First-principles data

crystal	case	method	remark	onset of the O K-edge absorption (where the cross-section reaches 0.25 Mb) [eV]	centroid of the O K-edge absorption (over 528 to 548 eV) [eV]	peak energy of the O K-edge absorption (1st of 2 peaks) [eV]	peak energy of the O K-edge absorption (2nd of 2 peaks) [eV]
amorphous InGaZnO4	O atom (neighbours Ga at 1.89 Å (which has 4 O), Ga at 1.90 Å (5 O), In at 2.08 Å (6 O)), defect-free, quenched sample 2, 1 eV broadening, energy scale calibrated to ZnO's measured peak	r2SCAN with half a core hole	such values missed their lab check; a learned potential made the glass	532.37	539.19	534.4	540.3